lithium dysprosium germanide LiDyGe (space group P-62m) by r2SCAN meta-GGA -> sunlight absorbed by an opaque piece 52 %, daylight through a 10 nm film 21 %, width of hyperbolic range 0.00 eV, mean interband ε2 from 800 to 2500 nm 12
scandium nickel silicide Sc2NiSi3 (space group Fmmm) by r2SCAN meta-GGA (remark: metallic, and in good metals electrons carry most of the heat) -> bulk over shear modulus 1.55, longitudinal sound speed 7.43 km/s, transverse sound speed 4.37 km/s, mean sound speed 4.84 km/s, Debye temperature 570 K, minimum lattice thermal conductivity 1.4 W/(m K)
BaCa2Al intermetallic (space group P4mm) by r2SCAN meta-GGA -> magnetisation 0.021 T, spin polarisation at Fermi level 13 %
scandium iron silicide Sc3FeSi3 (space group C2/m) by r2SCAN meta-GGA -> mean Bader basin volume (Sc) 11.6 Å³, mean Bader basin volume (Fe) 15.4 Å³, mean Bader basin volume (Si) 22.7 Å³
FeCoAl12 (space group Amm2) by r2SCAN meta-GGA -> mean Bader charge (Fe) -4.74 e, mean Bader charge (Co) -4.52 e, mean Bader charge (Al) 0.77 e
dysprosium nickel germanide DyNiGe3 (space group Cmmm) by r2SCAN meta-GGA -> resistivity times mean free path along worst axis 52.0 ×10⁻¹⁶ Ω m²
Sc2V3O8 (space group P-1) by r²SCAN+U shifted to the HSE06 gap -> refractive index at long wavelengths 2.37, electronic permittivity 5.59, refractive index at 589 nm 3.22, birefringence at long wavelengths 0.430, birefringence at 589 nm 2.075, onset of direct absorption at 1 per μm 2.02 eV
HfNiAl2 (space group P4/mmm) by r2SCAN meta-GGA -> interband ε2 (0.5 eV) 30, interband ε2 (0.75 eV) 38, interband ε2 (1 eV) 33, interband ε2 (1.25 eV) 29, interband ε2 (1.5 eV) 24, interband ε2 (2 eV) 18
Rb4AsH (space group C2/c) by r²SCAN+rVV10 -> hole mass (along b) 2.2 m_e, hole mass (at 11° from the normal to the ab plane) 3.9 m_e, hole mass (at 11° from a) 7.5 m_e
CsGa2PaBr8 (space group P-1) by r²SCAN+rVV10 -> theoretical band gap 0.84 eV
barium cerium tungsten nitride BaCeW2N6 (space group Amm2) by r²SCAN shifted to the HSE06 gap -> refractive index at long wavelengths 3.40, electronic permittivity 11.5, refractive index at 589 nm 3.86, birefringence at long wavelengths 0.547, birefringence at 589 nm 0.531, onset of direct absorption at 1 per μm 1.14 eV
scandium gallium tin oxide Sc4GaSnO (space group Cmcm) by r2SCAN meta-GGA -> plasma frequency 1.48 eV, rms Fermi velocity 1.78 ×10⁵ m/s, resistivity times mean free path 49.3 ×10⁻¹⁶ Ω m², lowest plasma frequency 1.29 eV, highest plasma frequency 1.58 eV, resistivity times mean free path along best axis 41.3 ×10⁻¹⁶ Ω m²